Simulation summary

Compound & Space group & Case & Method & Remark & Result & expt. \\
\hline
zirconium(IV) oxynitrate (ZrO(NO3)2) & Pna21 & - & r²SCAN+rVV10 & - & density ρ 3.16 g cm⁻³; formation energy with respect to competing phases 49 meV atom⁻¹; cohesion energy 4.82 eV per atom & - \\
NbSrO2 & Immm & - & DFT (r2SCAN) & - & density ρ 5.90 g cm⁻³; formation energy with respect to competing phases 187 meV atom⁻¹; cohesion energy 5.98 eV per atom & - \\
Cu5Si3 & P-3m1 & - & DFT (r2SCAN) & - & density ρ 6.18 g cm⁻³; formation energy with respect to competing phases 80 meV atom⁻¹; cohesion energy 4.17 eV per atom; N(EF) 0.22 per eV per atom & - \\
NiCoFe2 & Fm-3m & - & DFT (r2SCAN) & - & bulk modulus K 188 GPa & - \\
vanadium(II) oxide (VO) & P63/mmc & - & hybrid DFT (HSE06) & - & enthalpy of formation -2.20 eV per atom & VO (face-centred cubic, Fm-3m): formation enthalpy -431.8 kJ/mol, or -2.238 eV/atom (298 K) \\
Te2Se2O3 & P1 & - & r²SCAN+rVV10 & - & atomic volume 21.2 Å3/atom & - \\
anhydrous calcium sulfate (CaSO4) & P-6 & - & DFT (r2SCAN) & - & enthalpy of formation -1.87 eV per atom & CaSO4 (orthorhombic, Cmcm): formation enthalpy -1434.1 kJ/mol, or -2.4772 eV/atom (298 K) \\
Sr2MnMoO6 & P21/c & - & DFT (r2SCAN) & - & shear modulus 62 GPa; Young modulus 161 GPa & - \\
FeNiSmCaO6 & P21 & - & r²SCAN+U & 4f moments left out & largest atomic magnetic moment 3.12 μ_B; spontaneous magnetization 0.54 T; energy of the lowest non-ferromagnetic order relative to the ferromagnetic state 20 meV per magnetic atom & - \\
MnCo3F12 & P-1 & - & r²SCAN+U & - & enthalpy of formation -2.31 eV per atom & - \\
Zn2Ge4(NH3)4(CH3)4SeS7 & P1 & - & hybrid DFT (HSE06) & - & magnetic moment per atom 0.00 μB per atom & - \\
CuAu-ordered copper indium disulfide & P-4m2 & - & AFQMC on cohesion (with the RPA's size correction) & - & cohesive energy from auxiliary-field quantum Monte Carlo 3.72 eV per atom; correlation fraction of the cohesive energy (E_coh^corr/E_coh) 45 % & - \\
HfPdBi2Se6 & P4/mmm & - & r²SCAN+rVV10 & - & density ρ 7.45 g cm⁻³; formation energy with respect to competing phases 329 meV atom⁻¹; cohesion energy 3.67 eV per atom; N(EF) 0.15 per eV per atom & - \\
WNiCu2S5 & P-3m1 & - & r²SCAN+rVV10 & the magnetic order is undecided & largest atomic magnetic moment 0.87 μ_B; spontaneous magnetization 0.04 T; magnitude of the spin polarisation of the Fermi-level density of states 36 %; energy of the lowest non-ferromagnetic order relative to the ferromagnetic state 0.0 meV per magnetic atom & - \\
CmSI & Pmmn & - & r²SCAN+rVV10 & - & density ρ 6.30 g cm⁻³; formation energy with respect to competing phases 34 meV atom⁻¹; cohesion energy 4.82 eV per atom & - \\
Zr2Co12P7 & P-6 & - & DFT (r2SCAN) & - & shear modulus 120 GPa; Young modulus 307 GPa & - \\
lithium iron(II) arsenate (LiFeAsO4) & Fdd2 & - & r²SCAN+U & the magnetic order is undecided & magnetic moment per atom 0.00 μB per atom & - \\
CuSi3 & Cmcm & - & DFT (r2SCAN) & - & atomic volume 17.4 Å3/atom & - \\
Al2Mn & I4/mmm & - & DFT (r2SCAN) & - & density ρ 4.27 g cm⁻³; cohesion energy 3.69 eV per atom & - \\
cesium strontium iodide (CsSrI3) & Cmcm & - & DFT (r2SCAN) & - & atomic volume 48.5 Å3/atom & - \\
SnMoO7Te & P1 & - & DFT (r2SCAN) & - & atomic volume 17.9 Å3/atom & - \\
BiAuRb2 & Cmcm & - & diffusion Monte Carlo on cohesion (with LDA's fixed nodes) & - & diffusion Monte Carlo cohesive energy 2.26 eV per atom & - \\
MgWMo2Se6 & Cmcm & - & r²SCAN+rVV10 & - & magnetic moment per atom 0.00 μB per atom & - \\
molybdenum(VI) sulfide (MoS3) & P-3m1 & - & r²SCAN+rVV10 & - & atomic volume 18.6 Å3/atom & - \\
AlLa2Se5 & P21/m & - & r²SCAN+rVV10 & - & density ρ 5.36 g cm⁻³; formation energy with respect to competing phases 18 meV atom⁻¹; cohesion energy 5.02 eV per atom & - \\
AgTlF4 & R-3m & - & hybrid DFT (HSE06) & - & calculated band-gap energy 1.49 eV & - \\
Ga4PdCr7 & P4/mmm & - & DFT (r2SCAN) & - & atomic volume 13.6 Å3/atom & - \\
Ge5C2F2 & P1 & - & r²SCAN+rVV10 & - & density ρ 4.36 g cm⁻³; formation energy with respect to competing phases 89 meV atom⁻¹; cohesion energy 4.82 eV per atom; N(EF) 0.01 per eV per atom & - \\
TiGe3N5 & R3m & - & DFT (r2SCAN) & the magnetic order is undecided & largest atomic magnetic moment 0.48 μ_B; spontaneous magnetization 0.10 T; magnitude of the spin polarisation of the Fermi-level density of states 3 %; energy of the lowest non-ferromagnetic order relative to the ferromagnetic state 0.0 meV per magnetic atom & - \\
Os3W(20-21) surface & P63/mmc & - & DFT (r2SCAN) & - & surface formation energy 3.54 J m-2 & - \\
AlTi2Ho & P-1 & non-spin-polarized & DFT (r2SCAN) & 4f levels left out & calculated band-gap energy 0.00 eV & - \\
copper sesquioxide (Cu2O3) & Cmmm & - & DFT (r2SCAN) & - & largest atomic magnetic moment 0.71 μ_B; spontaneous magnetization 0.33 T; magnitude of the spin polarisation of the Fermi-level density of states 19 %; energy of the lowest non-ferromagnetic order relative to the ferromagnetic state 4.3 meV per magnetic atom & - \\